Rh Σ5 (001) twist GB (fcc) with Sn, one solute per 0.72 nm² of GB, occupying the Rh site that is most compressed; r²SCAN (remark: this method missed its lab check); segregation energy from a substitutional site in bulk Rh (negative if bound) 0.14 eV
Mo at the coincidence interface of Rh(111) with Ta-terminated WC-type TaN(0001), substituting on the most compressed Rh site, one solute atom per 1.00 nm², matched at 16:13 surface cells, rotated by 13.9°, TaN strained by 1.5% and 1.5%; r²SCAN (remark: not checked against measurements; an idealized interface, with no sites tried inside the TaN); segregation energy from a substitutional site in bulk Rh (negative if bound) 0.31 eV